{"compound": "Al5Ni4Co", "space_group": "P3m1, trigonal", "method": "r2SCAN meta-GGA", "net magnetic moment [μB per atom]": 0.21}
{"compound": "ZrS3", "space_group": "Cmcm", "system": "+0.5% uniaxial strain along [001]", "method": "r²SCAN+D3(BJ)", "energy relative to the unstrained cell [meV/atom]": 0.220, "uniaxial stress, positive in tension [GPa]": 0.717}